Within r²SCAN-L, a neutral Zn vacancy (site 2 of 4) in Mg3IrZn8 [Cm] (36-atom cell, from the pure elements) (remark: doubtful: it includes the strain energy of another functional's geometry) is found to have a formation energy of 0.54 eV.
Within PET-OMat-S+D3(BJ) (machine-learned potential), a neutral Mg self-interstitial in Cd$_5$MgS$_2$Te$_4$ [Cm, #8] (24-atom cell, from the pure elements) is found to have a formation energy of 0.48 eV.
Within r²SCAN+SOC, a neutral Sn monovacancy (site 1 of 6) in Sn$_3$SiGe$_4$ [Cm, #8] (48-atom cell, from the pure elements) (remark: doubtful: it includes the strain energy of another functional's geometry) is found to have a formation energy of 2.08 eV.
Within PET-OMat-S (machine-learned potential), a neutral Sn vacancy in TiMoSn [I4/mmm] (30-atom cell, from the pure elements) is found to have a formation energy of 1.57 eV.
Within PBEsol, a neutral C interstitial in Nb6PdGa [Pm-3] (32-atom cell, from the pure elements) is found to have a formation energy of 0.97 eV.
A neutral Te monovacancy (site 2 of 3) in a sheet of Sb$_4$SeTe$_5$ (20-atom cell, from the pure elements) was studied in PET-OMAD-S (machine-learned potential), where its formation energy equals 1.06 eV.
Within r2SCAN, a neutral Pd monovacancy in PdLi$_2$Sb [F-43m, #216] (32-atom cell, from the pure elements) is found to have a formation energy of 1.39 eV.
Neutral C at an interstitial site in AuSr$_8$As$_5$ [I-4, #82] (28-atom cell, from the pure elements) was studied in HSE06 (remark: doubtful: it includes the strain energy of another functional's geometry), where its formation energy equals 3.52 eV.
A neutral As antisite on the Cr site in CrAsTe [P2$_1$3, #198] (24-atom cell, from the pure elements) was studied in r²SCAN+rVV10 (remark: doubtful: it includes the strain energy of another functional's geometry), where its formation energy equals 1.53 eV.
Within LDA, neutral B at an interstitial site in Sn$_3$RhLa [I4mm, #107] (25-atom cell, from the pure elements) (remark: doubtful: it includes the strain energy of another functional's geometry) is found to have a formation energy of 1.84 eV.
A neutral Mg monovacancy (site 2 of 3) in Zn$_2$CdMg$_3$S$_6$ [Cm, #8] (36-atom cell, from the pure elements) was studied in PBEsol, where its formation energy equals 5.90 eV.
Within r2SCAN, a neutral Al antisite on the Si site in Al$_6$CoSi$_2$ [P31m, #157] (27-atom cell, from the pure elements) is found to have a formation energy of 0.37 eV.
Within r2SCAN, a neutral N self-interstitial in In$_4$NAs$_3$ [P-4m2, #115] (32-atom cell, from the pure elements) is found to have a formation energy of 0.74 eV.
A neutral W vacancy in WMo5N3 [P3m1] (36-atom cell, from the pure elements) was studied in HSE06 (remark: doubtful: it includes the strain energy of another functional's geometry), where its formation energy equals 2.01 eV.
A neutral Pd monovacancy in Au$_4$Pd$_4$Ba$_3$ [I-42m, #121] (33-atom cell, from the pure elements) was studied in HSE06 (remark: doubtful: it includes the strain energy of another functional's geometry), where its formation energy equals 0.79 eV.
Within r2SCAN, a neutral Hf monovacancy (next to 6 C) in ZrHf$_6$C$_3$N$_4$ [C2/m, #12] (42-atom cell, from the pure elements) is found to have a formation energy of 8.27 eV.
Within r²SCAN+D3(BJ), a neutral Zr vacancy in HfZrVS6 [R3] (36-atom cell, from the pure elements) is found to have a formation energy of 7.32 eV.
A neutral Sc antisite on the Y site (site 3 of 4) in ScY$_4$Se$_7$ [Cm, #8] (36-atom cell, from the pure elements) was studied in PBEsol, where its formation energy equals 0.84 eV.
A neutral Na vacancy in RbNaPtAs2 [C2/c] (30-atom cell, from the pure elements) was studied in MACE-MPA-0 (machine-learned potential), where its formation energy equals 0.75 eV.
Within r2SCAN, a neutral Mg vacancy in Mg2FeH6 [Fm-3m] (36-atom cell, from the pure elements) is found to have a formation energy of 4.52 eV.
A neutral Se antisite on the Te site (site 1 of 3) in a sheet of Ga$_5$InTe$_3$Se$_3$ (36-atom cell, from the pure elements) was studied in LDA (remark: doubtful: it includes the strain energy of another functional's geometry), where its formation energy equals -0.48 eV.
Within MS1, a neutral S vacancy (site 2 of 3) in Ge8S3Se4Te [Pm] (32-atom cell, from the pure elements) (remark: doubtful: it includes the strain energy of another functional's geometry) is found to have a formation energy of 2.01 eV.
Within r²SCAN+rVV10, a neutral Ti antisite on the Co site in Al$_2$CoTi$_2$ [I4mm, #107] (25-atom cell, from the pure elements) is found to have a formation energy of 1.69 eV.
Within r2SCAN, a neutral Rh self-interstitial in PtRhYSi$_2$ [I-4m2, #119] (25-atom cell, from the pure elements) is found to have a formation energy of 1.78 eV.